Simulation summary

formula; symmetry; case; functional; remark; result
polar orthorhombic Hf0.5Zr0.5O2 (space group Pca2_1) with 6.25% of the cations replaced by Al and 3.12% of the anions replaced by H; -; fully relaxed, single Hf15Zr15Al2O62H2 SQS; r²SCAN+rVV10; -; "mass per unit volume 7.972 g/cc; effective polar optical phonon frequency 311 cm^-1"
Ir35Ta65 (amorphous); -; prepared by the melt-quenching technique; DFT (PBEsol); "not fully relaxed; a learned potential made the glass"; gravimetric density 18.2 g/cc
LaSi2 (amorphous); -; prepared by the melt-quenching technique; DFT (PBEsol); a learned potential made the glass; "gravimetric density 4.81 g/cc; volume change from the I41/amd crystal with as many atoms (uncertain by 0.5 points or more) 6.8 %"
Mo45Si30O25 (amorphous); -; prepared by the melt-quenching technique; DFT (PBEsol); "its elements have begun to separate, so it may depend on the cell's size; a learned potential made the glass"; gravimetric density 6.74 g/cc
polar orthorhombic (Pca21) HfO2 with Ba on 3.12% of the cation sites and W on 3.12% of the cation sites; -; fully relaxed, single Hf30BaWO64 SQS; r²SCAN+rVV10; -; "mass per unit volume 10.345 g/cc; effective polar optical phonon frequency 293 cm^-1"
iridium; Fm-3m, No. 225; sulfur atoms randomly occupying iridium lattice sites, concentration of 2.9 per 100 host sites; DFT (PBEsol); not fully relaxed; "mass per unit volume 22.0 g/cc; volumetric strain with respect to the ideal crystal with an equal number of sites (error bar of at least 0.5 percentage points) 0.4 %"
monoclinic (P21/c) Hf0.5Zr0.5O2 with Y on 3.12% of the cation sites and F on 1.56% of the anion sites; -; stress-free, one quasi-random Zr16Hf15YO63F cell; r²SCAN+rVV10; -; "mass per unit volume 7.820 g/cc; effective polar optical phonon frequency 346 cm^-1"
polar orthorhombic (Pca21) Hf0.5Zr0.5O2 with Al on 6.25% of the cation sites and P on 6.25% of the cation sites; -; fully relaxed, single Hf14Zr14Al2P2O64 SQS; r²SCAN+rVV10; -; "mass per unit volume 7.637 g/cc; effective polar optical phonon frequency 292 cm^-1"
trivanadium silicide; Pm-3n, No. 223; random substitution of silicon by vanadium, 25% of Si sites, equivalent to 6.2 per 100 total lattice sites; DFT (PBEsol); -; "mass per unit volume 6.13 g/cc; volumetric strain with respect to the ideal crystal with an equal number of sites (error bar of at least 0.5 percentage points) 0.7 %"
scandium trialuminide; Pm-3m, No. 221; nickel atoms randomly occupying aluminum lattice sites, 4% of Al sites, equivalent to 2.9 per 100 total lattice sites; DFT (PBEsol); -; "mass per unit volume 3.22 g/cc; volumetric strain with respect to the ideal crystal with an equal number of sites (error bar of at least 0.5 percentage points) -1.4 %"
Ti45C30N25 (amorphous); -; prepared by the melt-quenching technique; DFT (PBEsol); "some light atoms bonded to each other; a learned potential made the glass"; gravimetric density 4.58 g/cc
Ru36Si24O40 (amorphous); -; prepared by the melt-quenching technique; DFT (PBEsol); "its elements have begun to separate, so it may depend on the cell's size; a learned potential made the glass"; gravimetric density 5.97 g/cc